Calculated properties

Within DLPNO-CCSD(T)/CBS//B3LYP-D4 plus ωB97M-V/SMD solvation, Si-Si bond oxidation by HOCl in water (silicon cluster model SiH₂(SiH₃)-SiH₃) (oxidation in a single elementary step, 1 molar etchant, 3 more waters included explicitly) (remark: this method missed its lab check) is found to have a Gibbs energy barrier at 25 °C (largest rise from the reactants or any minimum reached first) of 118.2 kJ/mol and a log10 of the Eyring rate per bond in s⁻¹ (25 °C, 1 mol/L of etchant) of -7.9. Within r2SCAN-D4//ωB97X-D3(BJ), the gas-phase ligand exchange ZrCl4 + BH3 → ZrHCl3 + BH2Cl (remark: not checked against measurements) is found to have a reaction enthalpy at 298 K of 103.7 kJ/mol. Within HSE06 ΔSCF on r2SCAN+rVV10 geometries, a Cl atom (bonded to Hf; one of 3 alike) of intact adsorbed HfCl4 on adsorbate-free Ge(100) with buckled Ge-Ge dimers in a p(2×2) arrangement (at a coverage of 0.78/nm²) (remark: its lab check passed, but had no case like this) is found to have a core-level Cl 2p3/2 binding energy (from the vacuum level of the adsorbate-free surface, calibrated to one measured line) of 203.29 eV. Within scalar-relativistic r2SCAN, a pair of neutral He and Se atoms in vacuum (lowest electronic state found, positive when Se carries the partial positive charge) is found to have a dipole moment (1.3 Å apart) of -1.16 D, a dipole moment (1.4 Å apart) of -1.08 D, a dipole moment (1.5 Å apart) of -0.99 D, a dipole moment (1.6 Å apart) of -0.89 D, a dipole moment (1.8 Å apart) of -0.96 D and a dipole moment (2 Å apart) of -0.66 D. Within B2GP-PLYP-D3(BJ)//ωB97X-D3(BJ), gaseous RhOCl (name: chlorooxorhodium) (remark: not checked against measurements; spin-contaminated) is found to have a vertical electron affinity of 2.31 eV. Within hybrid DFT (HSE06), interstitial O in α-quartz SiO2 [P3221] (net spin 1 μB at charge -1 and 0 μB at charge -2, in a metastable form at charge -2) (remark: such values missed their lab check) is found to have an emission width at 0 K (hole capture at charge -2) of 0.62 eV. The reaction Hf(NMe2)4 → Hf(NMe2)3* + NMe2* (Hf(NMe2)4 = tetrakis(dimethylamido)hafnium) on bare Mo(110) (1.12 nm² cell) was studied in r2SCAN+rVV10 (remark: not checked against measurements), where its reaction energy (from the separated reactants to the adsorbed products) equals -3.84 eV. Within DFT (r2SCAN), a vacancy–C defect pair (V_N–C_N) in 2H-aluminum nitride (charge 0, atom: C with 4 Al at 1.86 to 1.94 Å, part of the defect) is found to have a Bader charge of C (ground state) of -2.94 e. Substitutional Ga on the B site in Al₇BN₈ [Cm, No. 8] (alloy with an ordered atomic arrangement) was studied in DFT (r2SCAN) (remark: this charge state isn't settled), where its distance from the Ga atom to its nearest neighbour, N (charge -2) equals 1.93 Å and its displacement of the Ga atom from the lattice site (charge -2) equals 0.06 Å. Within PBEsol on r2SCAN geometries, Mn on Zn's site at the coherent twin boundary on (111) in ZnTe [F-43m] (a rotation twin, charge 0) (remark: not checked against measurements) is found to have a segregation energy (on the site nearest the fault plane, negative if bound) of -0.011 eV. Within harmonic transition-state theory on r2SCAN+rVV10//rev-vdW-DF2, the reaction CH3C(C)CH* → CH3CC* + CH* on Al-terminated RuAl(100) (remark: the same calculation in rev-vdW-DF2 missed its lab check on barriers) is found to have a log10 of the forward rate constant in s⁻¹ (200 °C) of -3.1, a log10 of the forward rate constant in s⁻¹ (300 °C) of -0.2, a log10 of the forward rate constant in s⁻¹ (400 °C) of 1.9 and a log10 of the backward rate constant in s⁻¹ (300 °C, per site at unit coverages) of 6.8. Mo(CO)6 adsorbed on a full inhibitor layer of (dimethylamino)trimethylsilane (bound by SiMe3(NMe2) + H* → SiC3H9* + C2H7N; 2.7 per nm²) on amorphous Al2O3 with 7.2 OH per nm² (1.11 nm² cell) was studied in optB88-vdW//r2SCAN+rVV10 (remark: not checked against measurements; one patch of a glass that a learned potential made; the slab has a lower form), where its molecular adsorption energy (negative if bound) equals -0.83 eV.